Computed values

YMoO3 (No. 62), bands: r2scan; constrained RPA (on r²SCAN's bands without spin); on-site Coulomb repulsion U in the frontier d bands from constrained RPA: 2.8 eV; intra-atomic exchange parameter J_cRPA for the frontier d states: 0.30 eV; frontier d-band interaction-to-bandwidth ratio U/W (cRPA): 1.26; ratio of the intersite electron-transfer energy cost to the hopping-induced orbital broadening: 1.84